Computed values

Within r2SCAN meta-GGA, a C dangling bond (backed by three Si) with added NH2 near the interface of Al2O3 on 4H-SiC(0001) (1.1 Å into the 4H-SiC from interface 2, the C face, (000-1), of 4H-SiC against Al2O3) (remark: one site in one model; the site was built around H, so may be tight; a lower structure may be missing; the passivant also bonds to other atoms; its depth differs with its charge; not checked against measurements) is found to have a passivation reaction energy (negative if exothermic) exchanging atoms with N2 molecules and H2 molecules (Fermi level at mid-gap of 4H-SiC) of -0.10 eV and a passivation reaction energy (negative if exothermic) from NH3, releasing 1/2 H2, Fermi level at mid-gap of 4H-SiC of 0.89 eV.